Compound; Space group; Functional; Magnetic moment [μB/atom]
tetragonal Ni2Mn2MgGe2; P-4m2; r²SCAN; 1.15
trigonal SnPt2Mg2; P3m1; GGA-PBE; 0.00
rhombohedral Lu3Tl2AsSe4; R-3m; r2SCAN+rVV10; 0.00
triclinic Sn2Fr4S5; P-1; r²SCAN; 0.00